First-principles data

## corundum (alumina), Hf<sub>Al</sub>-H<sub>i</sub> complex, C1 defect of charge -1, with weakly broken C3 symmetry
PBEsol at r2SCAN's lattice results
hydrogen–aluminum bond distance in the defect center: 1.706 angstrom